Simulation summary

- AlIn$_{3}$Zn$_{2}$Zr$_{2}$ (Fmmm): HSE06 bulk modulus K 97 GPa
- BiCa$_{2}$MgSb (Cmc2$_{1}$): PBEsol bulk modulus K 36 GPa
- Ag2AlBTe3Se (P1): r2SCAN bulk modulus K 55 GPa
- Ge$_{2}$NbO$_{8}$Y (I$\bar{4}$): PBEsol bulk modulus K 205 GPa
- AgCsMgSe$_{2}$ (Cmme): PET-OMat-S (machine-learned potential) bulk modulus K 17 GPa
- pyrite-type IrO$_{2}$: r2SCAN bulk modulus K 325 GPa
- AlCZr$_{3}$ (Pm$\bar{3}$m): PET-MAD-S 1.6 (machine-learned potential) bulk modulus K 129 GPa
- AlW$_{3}$ (Pm$\bar{3}$n): PET-OMAD-S (machine-learned potential) bulk modulus K 247 GPa
- AgF$_{6}$LiPb (P312): SevenNet-0 (machine-learned potential) bulk modulus K 32 GPa
- Cu$_{4}$KRbTe$_{4}$Tl$_{2}$ (C2/m): SevenNet-l3i5 (machine-learned potential) bulk modulus K 28 GPa
- COTa$_{2}$ (P4/mmm): PBEsol bulk modulus K 303 GPa
- CdS$_{4}$Se$_{4}$Zn$_{7}$ (P3m1): Stillinger-Weber (force field) bulk modulus K 78 GPa